- tetragonal ThNF (P4/nmm): DFT (r2SCAN) cell volume per atom 16.1 Å3/atom
- CaMg2Ag4 (I4/mmm): DFT-PBEsol smallest principal value of the phonon-limited resistivity tensor at 300 K 7.74 μΩ cm, resistivity anisotropy ρ$_{max}$/ρ$_{min}$ 1.03, resistivity of a square wire of width 8 nm at 300 K 23.2 μΩ cm
- chalcopyrite GaAlAs2 (I-42d): DFT (r2SCAN) minimum vertical gap E$_g$,dir of the model's initial r²SCAN bands 1.70 eV
- orthorhombic BeO (Pbam), temperature: 300, bands: hse06, carriers: holes, doping: 19: strained cells' stresses (r2SCAN) longitudinal elastic constant supplied to AMSET 424 GPa
- cubic TlRh$_6$Ca$_4$P$_6$ (Im-3m), temperature: 1200: PET-MAD, by classical dynamics at 300 K α$_L$(300 K) from MD with a universal MLIP 13.0 10⁻⁶/K
- CrSBr (P42/mmc): DFT (r2SCAN) E$_f$ -1.04 eV per atom
- tetragonal In$_4$Mg$_3$Na (P4/mmm): DFT (r2SCAN) total magnetic moment per atom 0.00 Bohr magnetons per atom
- orthorhombic HgYCsSe$_3$ (Cmcm): r2SCAN+rVV10 maximum eigenvalue of the hole effective-mass tensor 4.62 mₑ, vertical energy spacing from the valence band edge to the next band below 0.13 eV, minimum energy separation to the next conduction band for states near the CBM 0.73 eV, smallest separation ΔE$_{min}$ to the next band for near-edge hole states 0.06 eV